Calculated properties

* Ba4Sr2Se3Te3 [P-1]: HSE06 (remark: doubtful: it includes the strain energy of another functional's geometry) mixing enthalpy with respect to R-3m Ba2SeTe and R-3m Sr2SeTe 11.57 meV per atom